Pb2Cd2SSe3 (Cm) by BEEF-vdW -> hole conductivity effective mass (directional harmonic mean) 0.485 mₑ
Cs3RbOI2 (Immm) by PBEsol (remark: doubtful) -> hole conductivity effective mass (directional harmonic mean) 0.981 mₑ
C14H16N2S6 (P-1), at 4 GPa by rVV10 (remark: doubtful) -> hole conductivity effective mass (directional harmonic mean) 1.103 mₑ
Sr3PbS4 (P4/mmm) by mBEEF -> hole conductivity effective mass (directional harmonic mean) 0.268 mₑ
Ba2In3GaO8 (P3) by PBEsol+D3 -> hole conductivity effective mass (directional harmonic mean) 0.999 mₑ
RbF (R3m) by SOGGA (remark: doubtful) -> hole conductivity effective mass (directional harmonic mean) 3.828 mₑ
carbon dioxide (CO2) (Pbcn), at 4 GPa by HISS (remark: doubtful) -> hole conductivity effective mass (directional harmonic mean) 2.138 mₑ
C10H10O4S2 (P-1), at 6 GPa by MGGAC -> hole conductivity effective mass (directional harmonic mean) 1.125 mₑ
NaGeBiTe3 (P3m1), +2% uniaxial strain along [0001], other dimensions held by r²SCAN -> hole conductivity effective mass (directional harmonic mean) 0.461 mₑ, elastic strain energy 1.705 meV atom⁻¹, uniaxial normal stress (compression negative) 0.922 GPa
Mg2VO3 (Immm), -1% uniaxial strain along [010] by r²SCAN (remark: doubtful) -> hole conductivity effective mass (directional harmonic mean) 3.184 mₑ
GeSc2Te4 (I-4m2) by r²SCAN (remark: doubtful) -> hole conductivity effective mass (directional harmonic mean) 0.422 mₑ
C6H6N4O2 (P-1), +3% biaxial strain in the (001) plane by rVV10 (remark: doubtful) -> hole conductivity effective mass (directional harmonic mean) 4.331 mₑ
B2S2O9 (C2), +0.5% biaxial strain in the (001) plane by LDA (remark: doubtful) -> hole conductivity effective mass (directional harmonic mean) 3.008 mₑ
CuBGe4N4 (P-43m) by v2-sregTM -> hole conductivity effective mass (directional harmonic mean) 1.038 mₑ
InAl2P2Sb (Cm) by r²SCAN (remark: doubtful) -> hole conductivity effective mass (directional harmonic mean) 0.247 mₑ
Cu2CdSiS2Te2 (C2) by r²SCAN -> hole conductivity effective mass (directional harmonic mean) 0.297 mₑ, optical transition energy (median) 4.414 eV
C4H14Cl2CoN2O6 (P21/c) by HSE06 -> hole conductivity effective mass (directional harmonic mean) 4.483 mₑ, highest spin moment of any atom 2.713 Bohr magnetons
BaPbSn2O6 (Pmm2), -3% biaxial strain in the (010) plane by PBEsol (remark: doubtful) -> hole conductivity effective mass (directional harmonic mean) 1.350 mₑ
C6H3I2NO3 (P-1) by rSCAN -> hole conductivity effective mass (directional harmonic mean) 1.426 mₑ
magnesium metasilicate post-perovskite, +2.4% uniaxial strain along [100], other dimensions held by AK13 (remark: doubtful) -> hole conductivity effective mass (directional harmonic mean) 1.805 mₑ
Ag4Ge2S4TeSe (Cm), +2% biaxial strain in the (001) plane by PBEsol (remark: doubtful: the gap is so narrow that the bands may be inverted) -> hole conductivity effective mass (directional harmonic mean) 0.146 mₑ
C6H6S6 (P21/c), at 6 GPa by r²SCAN (remark: doubtful) -> hole conductivity effective mass (directional harmonic mean) 1.834 mₑ
antiferroelectric lead zirconate, +3% biaxial strain in the (001) plane by r²SCAN -> hole conductivity effective mass (directional harmonic mean) 0.727 mₑ, elastic strain energy 16.45 meV atom⁻¹, avg. in-plane stress (+ = tension) 5.425 GPa
Bi2GeO5 (Cmc21), -3.6% uniaxial strain along [010] by PBEsol -> hole conductivity effective mass (directional harmonic mean) 1.524 mₑ, elastic strain energy 6.136 meV atom⁻¹, uniaxial normal stress (compression negative) -3.711 GPa